- monoclinic hafnium(IV) oxide, Mg(Hf) center, q = +1, 1 unpaired spin: HSE06 distance between Mg and its 4th closest O neighbour 2.07 Å, k_stretch(Mg–O) for the 4th nearest O 1.9 eV/Å², distance between Mg and its 5th closest O neighbour 2.17 Å, k_stretch(Mg–O) for the 5th nearest O 0.0 eV/Å², distance between Mg and its 6th closest O neighbour 2.22 Å, k_stretch(Mg–O) for the 6th nearest O -0.7 eV/Å²